formula; system; method; remark; result
amorphous In-Ga oxide (In:Ga = 3:1); "In atom (with a share of the trapped electrons; neighbours O at 2.08, 2.08 and 2.31 Å; nearest metal In at 2.66 Å; 3.72 Å from the defect) at interstitial H (charge -1; as a hydroxyl; nearest metals In at 2.5 Å, In at 2.5 Å, In at 2.8 Å, In at 3.0 Å and In at 3.3 Å)"; HSE06 on r2SCAN geometries; "such values missed their lab check, which had only other elements; a learned potential made the glass; it may ionize in a larger cell; metals trap two of the electrons, and in HSE06 such forms are almost never as stable as charge +1; includes a lasting rearrangement of the glass"; "C_Q (e²qQ/h) of ¹¹⁵In 594 MHz; EFG tensor asymmetry 0.52"
a-In-Zn-O (cation ratio In:Zn = 5:1); "In atom (neighbours O at 2.06, 2.13, 2.27 and 2.30 Å; H at 1.82 Å; nearest metal Zn at 3.29 Å; 1.82 Å from the defect) at an O vacancy holding one H (charge -1; as H on metal; the missing O was bonded to 4 In; nearest metals In at 2.0 Å, In at 2.2 Å, In at 2.3 Å, In at 2.4 Å and Zn at 3.3 Å)"; HSE06 on r2SCAN geometries; "such values missed their lab check, which had only other elements; a learned potential made the glass; it may ionize in a larger cell; metals trap two of the electrons, and in HSE06 such forms are almost never as stable as charge +1"; "C_Q (e²qQ/h) of ¹¹⁵In -334 MHz; EFG tensor asymmetry 0.28"
a-In-Zn-O (cation ratio In:Zn = 2:1); "In atom (bonded to 6 O; 2.71 Å from the defect) at interstitial H (charge -1; as a hydroxyl; nearest metals Zn at 2.4 Å, Zn at 2.6 Å, In at 2.7 Å, In at 2.8 Å and In at 2.8 Å)"; r²SCAN; "such values missed their lab check, which had only other elements; a learned potential made the glass; it may ionize in a larger cell; metals trap two of the electrons, and in HSE06 such forms are almost never as stable as charge +1"; "C_Q (e²qQ/h) of ¹¹⁵In 167 MHz; EFG tensor asymmetry 0.74"
amorphous In-Ga oxide (In:Ga = 2:1); "In atom (bonded to 5 O; to 6 O without the defect; 2.65 Å from the defect) at an O vacancy (charge +2; the missing O was bonded to 4 In; nearest metals In at 2.2 Å, In at 2.4 Å, In at 2.6 Å, In at 2.7 Å and In at 3.5 Å)"; r²SCAN; "such values missed their lab check, which had only other elements; a learned potential made the glass"; "C_Q (e²qQ/h) of ¹¹⁵In -211 MHz; EFG tensor asymmetry 0.72"
amorphous phase of In-Ga-Zn-O with 3:2:1 cation stoichiometry; "In atom (bonded to 6 O; to 5 O without the defect; 3.43 Å from the defect) at interstitial H (charge -1; as H on metal; nearest metals Zn at 1.6 Å, In at 1.9 Å, In at 2.8 Å, Ga at 3.1 Å and In at 3.4 Å)"; r²SCAN; "such values missed their lab check, which had only other elements; a learned potential made the glass; usually not the lowest form at this charge; includes a lasting rearrangement of the glass"; "C_Q (e²qQ/h) of ¹¹⁵In -154 MHz; EFG tensor asymmetry 0.76"
non-crystalline In2O3; "In atom (bonded to 6 O; to 5 O without the defect; 2.54 Å from the defect) at interstitial H (charge -1; as a hydroxyl; nearest metals In at 2.4 Å, In at 2.5 Å, In at 2.7 Å, In at 2.9 Å and In at 2.9 Å)"; HSE06 on r2SCAN geometries; "such values missed their lab check, which had only other elements; a learned potential made the glass; it may ionize in a larger cell; metals trap two of the electrons, and in HSE06 such forms are almost never as stable as charge +1; includes a lasting rearrangement of the glass"; C_Q (e²qQ/h) of ¹¹⁵In 286 MHz
a-In-Ga-O (cation ratio In:Ga = 1:1); "In atom (bonded to 6 O; to 5 O without the defect; 3.91 Å from the defect) at an O vacancy (charge +2; the missing O was bonded to 1 In and 2 Ga; nearest metals Ga at 1.8 Å, In at 1.9 Å, Ga at 2.9 Å, Ga at 3.2 Å and In at 3.7 Å)"; r²SCAN; "such values missed their lab check, which had only other elements; a learned potential made the glass"; "C_Q (e²qQ/h) of ¹¹⁵In -197 MHz; EFG tensor asymmetry 0.55"
amorphous phase of In-Ga-Zn-O with 3:1:1 cation stoichiometry; In atom (bonded to 6 O at 2.08 to 2.65 Å), no defects, quench #6; HSE06 on r2SCAN geometries; "such values missed their lab check, which had only other elements; a learned potential made the glass"; C_Q (e²qQ/h) of ¹¹⁵In -269 MHz
amorphous phase of In-Ga-Zn-O with 4:1:1 cation stoichiometry; "In atom (bonded to 6 O; 3.32 Å from the defect) at an O vacancy with one H 4.1 Å away (charge -1; as H on metal; the missing O was bonded to 3 In and 1 Ga; the metals nearest to the vacant site are In at 1.6 Å, In at 1.7 Å, In at 2.5 Å, In at 3.3 Å and In at 3.4 Å)"; LAK on r2SCAN geometries; "such values missed their lab check, which had only other elements; a learned potential made the glass; it may ionize in a larger cell; metals trap two of the electrons, and in HSE06 such forms are almost never as stable as charge +1"; C_Q (e²qQ/h) of ¹¹⁵In 273 MHz